| formula | functional | remark | result |
|---|---|---|---|
| 4H-SiC covered by a-Al0.7Si0.3N1.1 | r²SCAN | a learned potential made the glass | dielectric layer mass density 2.84 g/cm3; insulator's high-frequency relative permittivity ε_∞ 4.03 |
| film of CrB-type nickel monoboride (111) on hexagonal gallium nitride (10-10) | r²SCAN+rVV10 | - | shortest interatomic distance across the interface 1.39 angstrom; interface dipole potential 0.795 eV |